- hydroxylated α-cristobalite SiO2(101) with 4.9 single silanols per nm², reaction O-H* + VOCl3 → O-VOCl2* + HCl (first ligand exchange), lateral cell area of 1.63 nm²: transition-state theory on r2SCAN+rVV10 (remark: this method missed its lab check on barriers) log10 of the rate constant in s⁻¹ from the adsorbed state at 300 °C 7.6, log10 of the rate constant in s⁻¹ from the adsorbed state at 400 °C 8.2
- H-terminated Si(001)-(2×1) except at the reaction site, reaction SiHCl3(g) → SiCl3* + H* (dissociative adsorption) at the two atoms of one dimer (bare Ge and bare Ge), lateral cell area of 2.36 nm²: transition-state theory on ωB97M-V//r2SCAN+rVV10 (remark: r2SCAN+rVV10 missed its lab check on barriers) log10 of the rate constant in s⁻¹ from the adsorbed state at 800 °C 8.8, log10 of the rate constant in s⁻¹ from the adsorbed state at 1000 °C 9.3
- Si(100)-(2×1), with one Cl on each dimer atom, etch step (*Ge)SiCl3 → *GeCl + SiCl2(g) (SiCl2 leaving; once the site has reacted with 2 Cl2; Ge in place of two of the site's Si neighbours), 1.18 nm² cell: transition-state theory on rev-vdW-DF2//r2SCAN+rVV10 (remark: r2SCAN+rVV10 missed its lab check on barriers; includes the strain of a crowded layer) log10 of the rate coefficient for barrier crossing in s⁻¹ at 25 °C -4.9, log10 of the rate coefficient for barrier crossing in s⁻¹ at 250 °C 2.8, log10 of the rate coefficient for barrier crossing in s⁻¹ at 600 °C 7.0